Simulation summary

L10 VIr was studied in HSE06, where its lowest zone-center optical phonon frequency (negative if imaginary) equals 179.0 cm-1.
trigonal ordered AlP₀.₇₅As₀.₂₅ (space group P3m1, No. 156) was studied in M06, where its calculated minimum direct band gap equals 3.379 eV.
Within vdW-DF2, rhombohedral LiAuH₂ (space group R-3m, No. 166) is found to have an enthalpy of formation of -0.33 eV atom⁻¹.
Within PET-OMat-S (machine-learned potential), Ca4Co (space group Pm-3m) is found to have an incompressibility of 25 GPa.
Within PBEsol, trigonal GaSc₃N₃As (space group P3m1, No. 156) is found to have an enthalpy of formation of -1.04 eV atom⁻¹.
Within PBEsol, rhombohedral EuOH (space group R-3m, No. 166) (biaxially strained by -1.5% in the (0001) plane) (remark: without LO-TO splitting) is found to have an ω_max(Γ) of 940 cm-1.
monoclinic Ta₅Ti₃C₄ (space group Cm, No. 8) was studied in PBEsol, where its cell volume per atom equals 13.3 Å³ per atom.
trigonal BaZrWO₆ (space group P312, No. 149) was studied in r2SCAN+rVV10, where its enthalpy of formation equals -3.10 eV atom⁻¹.
Within PBEsol, tetragonal ordered NaMgSb₀.₅P₀.₅ (space group P4mm, No. 99) (1/1 SL) is found to have an orientationally averaged effective hole mass (harmonic average) of 0.462 m0, an arithmetic mean of the Voigt and Reuss shear moduli of 19.56 GPa, a VRH Young's modulus of 49.16 GPa, a max. Γ phonon freq. (computed cell) of 316.9 cm-1, a ν_VRH of 0.257 and a polycrystalline longitudinal elastic wave velocity vl of 4.577 km s⁻¹.
Within rVV10, triclinic AgC₂Se₂O₆F₆ (space group P-1, No. 2) is found to have a cell volume per atom of 15.2 Å³ per atom.
Within MGGAC, monoclinic CaClI (space group C2/m, No. 12) ([001] axis strained uniaxially by +3%) is found to have a calculated VBM–CBM gap of 5.21 eV.
Within vdW-DF3-opt2, HfZrCu2 (space group P4mm) (on the lattice of HfZrAg2) is found to have an electronic density of states near the Fermi level (within about 0.2 eV) of 0.643 states/eV per atom and a mean Fermi speed of 4.129 10⁵ m/s.